DFT results

Q: What does RPBE ΔSCF on r²SCAN+rVV10 geometries give for a surface Ir atom (bonded to 9 Ir, and to Al of the adsorbate; level with the adsorbate-free surface's top heavy atom) beside intact adsorbed AlMeCl2 on Ir(111) (clean surface) (θ = 0.98 nm⁻²) (remark: its lab check passed, but had no case like this)?
A: The Ir 4f7/2 BE (vs. E_F, one-point calibration to experiment) is 60.30 eV and the ΔE_B(Ir 4f7/2) relative to the substrate line is -0.51 eV.